DFT results

[ωB97X-D3(BJ)] the gas-phase ligand exchange Ni(tmeda)Cl2 + AlH(CH3)2 → NiH(tmeda)Cl + Al(CH3)2Cl, tmeda: tetramethylethylenediamine (remark: a ground state's spin is unsure): newly formed Ni–H bond distance in product 1 = 1.56 Å, BO_Mayer(Ni–H) of the new bond in product 1 = 0.90, partial atomic charge (Hirshfeld) on Ni in product 1 = 0.18 e
[ωB97X-D3(BJ)] gaseous NiHF⁻, doublet, anion of: fluorohydridonickel: distance between the nickel and hydrogen atoms = 1.555 Å, distance between the nickel and fluorine atoms = 1.850 Å, F-Ni-H bond angle = 172 degrees
[ωB97X-D3(BJ)] gas-phase metathesis Ni(C3H5)(C5H5) + Si₂H₆ → NiH(C5H5) + CH₂CHCH₂SiH₂SiH₃: newly formed Ni–H bond distance in product 1 = 1.54 Å, BO_Mayer(Ni–H) of the new bond in product 1 = 0.97, partial atomic charge (Hirshfeld) on Ni in product 1 = 0.21 e, interatomic distance R(Si-C) of the newly created bond in the second product = 1.89 Å, Si–C Mayer bond order in the second product (new bond) = 1.04, net charge on the second product's reaction-site silicon from Hirshfeld population analysis = 0.23 e
[ωB97X-D3(BJ)] gas-phase ligand exchange Ni(CH2CHCH2)Cp + AlH3 → NiH(CH2CHCH2) + AlH2Cp: newly formed Ni–H bond distance in product 1 = 1.49 Å, BO_Mayer(Ni–H) of the new bond in product 1 = 0.83, partial atomic charge (Hirshfeld) on Ni in product 1 = 0.13 e, interatomic distance R(Al-C) of the newly created bond in the second product = 2.23 Å, Al–C Mayer bond order in the second product (new bond) = 1.88, Hirshfeld charge on Al in the second product = 0.40 e
[PBE0-D3(BJ)] gaseous NiHF: Ni-H internuclear separation (center-ligand) = 1.515 Å, Ni-F internuclear separation (center-ligand) = 1.744 Å, q(Ni) of the central atom, IAO = 1.15 e, net atomic charge of the central nickel atom by Bader partitioning = 1.04 e